Computed values

Compound  Symmetry  Theory  Remark  Result
MgNiFe4O8  R3m  r2SCAN+U  -  hole mass (in the ab plane) 4.2 m_e; hole mass (along c) 2.4 m_e
VCr2Si  Ama2  r2SCAN  metallic, and in good metals electrons carry most of the heat  bulk over shear modulus 1.27; longitudinal sound speed 7.92 km/s; transverse sound speed 4.91 km/s; mean sound speed 5.41 km/s; Debye temperature 709 K; minimum lattice thermal conductivity 1.9 W/(m K)
Sc8FeGa2  C2/m  r2SCAN  -  field gradient Vzz (Fe) -4.71 ×10²¹ V/m²; field gradient's asymmetry (Fe) 0.50; field gradient Vzz (Ga) -2.65 ×10²¹ V/m²; field gradient's asymmetry (Ga) 0.72; quadrupole coupling size (Ga) 11.0 MHz; highest NQR line (Ga) 5.93 MHz
HoAgSn  P63mc  r2SCAN  -  states at the Fermi level 0.12 per eV per atom
InGa2Ge2  I4/mmm  r2SCAN  -  electrons per atom (filled shells, In 5s) 1.6; band centre from the Fermi level (filled shells, In 5s) -4.03 eV; electrons per atom (filled shells, In 5p) 1.1; band centre from the Fermi level (filled shells, In 5p) -4.37 eV; electrons per atom (filled shells, Ga 4s) 1.2; band centre from the Fermi level (filled shells, Ga 4s) -5.85 eV
Cs5AuBr4  I4/mmm  r2SCAN+rVV10  -  distance to the next valence band 1.06 eV
Er7IrI12  R-3  r2SCAN+rVV10  -  mean electron effective mass 2.20 electron masses
Ni3CuBe2  P4/mmm  r2SCAN  -  volume 9.4 Å³ per atom
Ta4Rh5Ir  P-1  r2SCAN  -  unscreened plasma energy of free electrons 3.34 eV; least unscreened plasma energy over polarisations 2.99 eV; sunlight absorbed by an opaque piece 40 %; daylight through a 10 nm film 15 %; width of hyperbolic range 0.00 eV; mean interband ε2 from 800 to 2500 nm 48
ZnFeP2O7  P-1  r2SCAN+U  -  Neel temperature 6.6 K; mean field temperature 15 K; Curie Weiss temperature -0.078 K; magnon bandwidth 2.8 meV; fastest magnon speed 0.70 km/s; slowest magnon speed 0.09 km/s
CaMgPt2Ge2  P-3m1  r2SCAN  -  shear modulus 38.3 GPa; Young's modulus 101 GPa; Poisson ratio 0.32; density 8.82 g/cm³; hydrostatic bulk modulus 85.0 GPa; universal anisotropy index 1.0
NiPd5Se  P4/mmm  HSE06  -  calculated band gap 0.00 eV
ordered SrPd2Sb1.5P0.5  P-4m2  r2SCAN  -  wavelength (dip in reflectance) 420 nm; reflectance (dip in reflectance) 22 %
Tm2Cu(SO4)2(TeO3)2  P-1  r2SCAN  -  bulk modulus 62 GPa
SiTeI  C2/m  HSE06  -  calculated least direct gap 1.80 eV; calculated band gap with spin-orbit coupling 1.74 eV; calculated least direct gap with spin-orbit coupling 1.74 eV
C24H20BCs (cesium tetraphenylborate)  I-42m  r2SCAN+rVV10  -  mean Bader charge (Cs) 0.83 e; mean Bader charge (B) 1.98 e; mean Bader charge (C) -0.15 e; mean Bader charge (H) 0.04 e
HfAsP  P4/nmm  r2SCAN  metallic, and in good metals electrons carry most of the heat  electronic thermal conductivity by Wiedemann Franz at 300 K (PBEsol) 21 W/(m K); bulk over shear modulus 2.29; longitudinal sound speed 4.75 km/s; transverse sound speed 2.49 km/s; mean sound speed 2.79 km/s; Debye temperature 320 K; minimum lattice thermal conductivity 0.81 W/(m K)
Sr3Hg2  P4/mbm  r2SCAN  -  nearest neighbours (Sr–Hg) 3.44 Å
Mg4B6O13  I-43m  r2SCAN  -  elastic constant (C11) 300 GPa; elastic constant (C12) 124 GPa; elastic constant (C44) 96.1 GPa
Rb2KIrO6  Fm-3m  r2SCAN  -  highest NQR line (O) 0.588 MHz
Ti3C2Sb  P63/mmc  r2SCAN  -  states at the Fermi level per eV per atom of its element (Ti 3d) 0.60; states at the Fermi level per eV per atom of its element (C 2p) 0.059; states at the Fermi level per eV per atom of its element (Sb 5s) 0.028; states at the Fermi level per eV per atom of its element (Sb 5p) 0.37
CsBi(SO4)2  R-3  r2SCAN  -  energy above hull 23 meV/atom; cohesive energy 4.30 eV/atom; density 4.36 g/cm³; formation energy with spin-orbit coupling -1.614 eV/atom
Mo2CoIr  Pmm2  r2SCAN  -  volume 14.0 Å³ per atom
Ni6RhPt  P4/mmm  r2SCAN  -  nearest neighbours (Ni–Ni) 2.53 Å; nearest neighbours (Ni–Rh) 2.53 Å; nearest neighbours (Ni–Pt) 2.55 Å